When KSbSe$_{2}$ in P2/c, #13 is calculated with r²SCAN, the calculated smallest direct gap is 1.510 eV.

When a sheet of BiTeI in P3m1 (1 layer) is calculated with PBEsol+D3(BJ) (remark: doubtful), the ionization energy is 5.80 eV.

We ran GGA-PBE on Sr2OI2 in Ibam (remark: doubtful) and found that its hole mass (harmonic mean over directions) is 0.764 m_e.

We ran r²SCAN on SnTiO$_{4}$(100) in I$\bar{4}$m2, #119 (3.8 Å thick) and found that its electron affinity is 4.50 eV.